First-principles data

crystal	symmetry	system	theory	remark	result
SiO2/Si0.5Ge0.5(001) interface with the Si0.5Ge0.5 strained to Si	-	Si dangling bond (backed by two Si and one Ge, a model of the Pb1 centre) near the interface, 1.0 Å into the Si0.5Ge0.5 from interface 1, total charge -1, reaction: Si-H → bare Si + H in a nearby bond	HISS	one path at one site in one model; the bonds that change differ from those named; the same calculation in HSE06 missed its lab check	reverse barrier 0.38 eV
(0001)-oriented hexagonal La2O3 with a hydroxylated surface carrying 10.0 OH sites per nm²	-	F atom (in F5W; bonded to W; F-W 1.90 Å; one of 2 alike) of the adsorbed product of the step O-H* + WF6 → O-WF5* + HF, adsorption density 0.83 nm⁻²	r²SCAN ΔSCF on r²SCAN+rVV10 geometries	its lab check passed, but had no case like this; one of several forms of this termination; the surface is metastable, as it has a lower form; the product may have lower forms; a little less sure, as it converged slowly	core-level F 1s binding energy (from the vacuum level of the adsorbate-free surface, calibrated to one measured line) 687.77 eV
amorphous In-Ga-O with In:Ga = 1:5	-	Ga atom (bonded to 4 O at 1.80 to 1.94 Å) (the higher in coupling of 2 such), no defects, quench #5	LAK on r²SCAN geometries	such values missed their lab check; a learned potential made the glass	quadrupole coupling C_Q of ⁷¹Ga 22.8 MHz
hydroxylated wurtzite ZnO(0001), with 5.6 bridging OH per nm²	-	O atom (in CHO2; bonded to C, and to Zn of the surface; one of 2 alike) of the adsorbed product of the step OH* + HCOOH → O2CH* + H2O, coverage 0.92 per nm²	r²SCAN on r²SCAN+rVV10 geometries	the slab has an unscreened polarization field; the product may have lower forms	Bader charge of O (ground state) -1.25 e; Bader charge of O (with the core hole, counting its charge) -0.72 e; adsorbate's gain of Bader electrons with the core hole (which overstates the charge transfer) 0.21
corundum (aluminium oxide)	-	Zn on the Al site next to Hf on the Al site (ZnAl–HfAl), charge +1, spin 1/2, about C1 symmetry, nucleus: O with 3 Al at 1.88 to 1.99 Å and 1 Zn at 1.95 Å, with the most spin	r²SCAN on HSE06 geometries	HSE06, which gave the structure, may spread the hole too far	quadrupole coupling eQVzz/h of ¹⁷O -6.37 MHz; net spin on the atom (in its Voronoi cell) 0.295 electrons
InP (indium(III) phosphide)	-	O on the P site next to N on the P site (OP–NP), charge -1, C1 but nearly Cs symmetry, local vibrational mode: the 2nd highest of 5	r²SCAN	-	harmonic wavenumber 462 cm-1; harmonic wavenumber (64-site cell, one k-point) 462 cm-1; harmonic wavenumber (¹⁵N in place of ¹⁴N at the defect's N) 447 cm-1
N-for-O substitution with extra H near the interface of a-SiO2 capping a-InGaZnO4 (model 2)	-	z = 6.4 Å into amorphous InGaZnO4, with z = 0 at interface 1	HISS	one site in one model; a metastable level in HSE06; the glass itself may hold the carrier; the defect moves or rebonds away from this site; includes a wider rearrangement of the stack; an unsure charge correction; its depth differs with its charge; the same calculation in HSE06 missed its lab check	transition level above valence band of amorphous InGaZnO4 (+5/+4) 3.14 eV
AlN (aluminium nitride)	-	Mo on the Al site (MoAl), charge +1, spin 1, about C3v symmetry, nucleus: Mo with 4 N at 1.96 to 2.06 Å, part of the defect and with the most spin	PBEsol on HSE06 geometries	transition-metal guests' couplings missed their lab check; the orbital term is left out, and may be large	isotropic ⁹⁵Mo hyperfine coupling a 50.4 MHz; axial ⁹⁵Mo hyperfine coupling b (A∥ = a + 2b) -8.74 MHz
OH-terminated α-cristobalite SiO2(101) with 4.9 single Si-OH groups per nm²	-	band of the symmetric C-H stretch of CH3 bonded to C (one mode per cell) at the reacting site after the step O-MoCl4* + BEt3 → O-MoEtCl3* + BEt2Cl (earlier: MoCl5 binds at O-H and loses Cl as HCl), in-plane cell area of 1.6 nm²	r²SCAN+rVV10	such values missed their lab check in r2SCAN+rVV10; the product may have lower forms	harmonic wavenumber 2990 cm-1; anharmonic wavenumber (Morse estimate) 2864 cm-1; harmonic wavenumber with D in place of H 2149 cm-1
hexafluoroacetylacetone (enol) adsorbed on Si(111), with one CH3 on each top Si atom	-	coverage 0.87 per nm², intact	HSE06-D3//r²SCAN+rVV10	not checked against measurements	adsorption energy (negative if bound) -0.38 eV
orthorhombic TiSi2 (titanium disilicide)	Fddd	random distribution of Zn on the Si sublattice, 6.2 defects per 100 lattice sites, i.e. 9% of the Si sublattice, static lattice, directionally averaged	PBEsol + Kubo-Greenwood	-	residual resistivity 37.0 μΩ cm; residual resistivity per defect concentration 6.0 μΩ cm per % of sites
Ge (germanium)	-	N–vacancy pair (VGe–NGe), at the measured lattice, charge -2, spin 1/2, about Cs symmetry, nucleus: Ge with 4 Ge at 2.45 to 2.47 Å, 4.32 Å from the atom with the most spin, mean of 2 alike	HSE06	probably depends on the cell's size; sensitive to the k-mesh; the isotropic part lacks core polarization	isotropic ⁷³Ge hyperfine coupling a -4.59 MHz; axial ⁷³Ge hyperfine coupling b (A∥ = a + 2b) -0.99 MHz